Simulation summary

PET-OMat-S (machine-learned potential) run on AlGaBaSe4 [#125] finished: bulk modulus K = 26 GPa
rVV10 run on TiZr3P2S4 [#6] finished: bulk modulus K = 53 GPa
GGA-PBEsol run on ordered Ta0.5Nb0.5Ru3 [#123] finished: bulk modulus K = 300 GPa
Stillinger-Weber (force field) run on CdZn3TeS3 [Amm2] finished: bulk modulus K = 82 GPa
GGA-PBEsol run on Pb2Ni2BaO7 [#139] (remark: not the ground state) finished: bulk modulus K = 119 GPa
r²SCAN run on RuCaBa2Se6 [#87] finished: bulk modulus K = 54 GPa
GGA-PBEsol run on BiLu2PO6 [#160] finished: bulk modulus K = 78 GPa
GGA-PBEsol run on GaCoOsTi [#216] finished: bulk modulus K = 235 GPa